Calculated properties

r²SCAN+rVV10 predicts that La₂Se₃ (Pnma, no. 62) has an rms vibrational amplitude of La in the a direction at 298 K of 0.084 angstrom, a u_rms(La) along b at 298 K of 0.080 angstrom, a u_rms,∥c(La, 298 K) of 0.094 angstrom, an rms vibrational amplitude of Se in the a direction at 298 K of 0.089 angstrom, a u_rms(Se) along b at 298 K of 0.093 angstrom and a u_rms,∥c(Se, 298 K) of 0.094 angstrom.